amorphous SiO2 surface with 1.4 free OH/nm², etch step (*O)2Si(OH)2 + H2O(g) → (*O)Si(OH)3 + *OH (H2O breaking the Si-O back bond; once the site has reacted with 1 H2O), at the Si that starts bonded to O at 1.61, O at 1.62, O at 1.63 and O at 1.63 Å, whose 1.63 Å bond breaks, 1.45 nm² cell by r2SCAN+rVV10 (remark: one patch of a glass that a learned potential made; one site of one small amorphous model; the surface is metastable, as it has a lower form) -> newly formed Si–O bond distance in the product state 1.65 Å, newly formed O–H bond distance in the product state 0.98 Å
bare (0001) surface of α-Al2O3, reaction SiCl3* → SiCl2* + Cl* (further dissociation; following Si2Cl6 → SiCl3* + SiCl3*; the grafted Si is bonded to one O of the surface; SiCl3 = trichlorosilyl), 1.37 nm² cell by r2SCAN+rVV10 -> new Si-O bond length in the product 1.64 Å